First-principles data

## sulvanite-type Cu3TaSe4
DFT-r2SCAN results
electron effective mass: 1.06 electron masses

## AlIn2GaN4 (aluminum indium gallium nitride) (space group Cm, #8)
DFT-r2SCAN results
electron effective mass: 0.14 electron masses

## Y2Zr2O7 pyrochlore
DFT-PBE results
electron effective mass: 0.73 electron masses

## As2Se3 (space group C2/m), sheet, 2 layers
PBE+D3(BJ) results
electron effective mass: 0.13 electron masses